First-principles data

According to r2SCAN, an O atom (bonded to 1 Ga and 2 Zn; 1.70 Å from the defect) at interstitial H (charge +1; as a hydroxyl; nearest metals Ga at 2.4 Å, Zn at 2.6 Å, Ga at 2.6 Å, Ga at 3.1 Å and Zn at 3.1 Å) in amorphous InGaZnO4 (remark: such values missed their lab check; a learned potential made the glass; the sign means little, as η is near 1) has a ¹⁷O quadrupolar coupling constant C_Q of 3.33 MHz and an asymmetry η$_Q$ of the quadrupole coupling tensor of 0.96.